[GGA-PBEsol] TiGe2O6 (space group C2, no. 5), (001) facet, 17.3 Å slab: valence band maximum below the vacuum level = 8.37 eV
[r²SCAN] Ni3Sn2Sb2 (space group C2/m) (remark: doubtful: it includes the strain energy of another functional's geometry): ΔEf = -0.14 eV atom⁻¹